Task: estimate the r2SCAN+rVV10 result for Rb2HgAsI6 (space group Fm-3m, No. 225).
Answer: plasma frequency along a 2.79 eV, plasma frequency along b 2.79 eV, plasma frequency along c 2.79 eV and highest plasma frequency of any direction 2.79 eV

Task: estimate the r2SCAN+rVV10 result for Li4Ag4Sn (space group I4/mmm, No. 139).
Answer: plasma frequency along a 5.61 eV, plasma frequency along b 5.61 eV, plasma frequency along c 5.75 eV and highest plasma frequency of any direction 5.75 eV

Q: What does r2SCAN give for hafnium pentatelluride (HfTe5) (space group Cmcm, No. 63)?
A: The plasma frequency along a is 1.18 eV, the plasma frequency along b is 0.18 eV, the plasma frequency along c is 1.24 eV and the mean plasma frequency within the layers in r2SCAN is 1.21 eV.

Task: estimate the r2SCAN+rVV10 result for rocksalt cadmium telluride (space group Fm-3m, No. 225).
Answer: plasma frequency along a 3.27 eV, plasma frequency along b 3.27 eV, plasma frequency along c 3.27 eV and highest plasma frequency of any direction 3.27 eV